First-principles data

crystal & symmetry & system & functional & result \\
\hline
YFeB & P4/nmm & +1% biaxial strain in the (001) plane & WC & near-Fermi-level density of states (DOS, window half-width ≈ 0.2 eV) 1.060 states/eV per atom; degree of spin polarisation around E_F -14.34 %; largest on-site spin moment 0.550 μB \\
CoIn₆ & #123 & +1% [100] uniaxial strain & BEEF-vdW & near-Fermi-level density of states (DOS, window half-width ≈ 0.2 eV) 0.629 states/eV per atom \\
MgHf4N5 & I4/m & +1.5% uniaxial strain along [001] & DFT-PBEsol & near-Fermi-level density of states (DOS, window half-width ≈ 0.2 eV) 0.211 states/eV per atom; strain energy 4.122 meV atom⁻¹; σ (uniaxial, tension positive) 7.848 GPa \\
Fe2NiAlC & P4/mmm & - & DFT-r2SCAN & near-Fermi-level density of states (DOS, window half-width ≈ 0.2 eV) 0.552 states/eV per atom; degree of spin polarisation around E_F -38.79 %; largest on-site spin moment 2.070 μB \\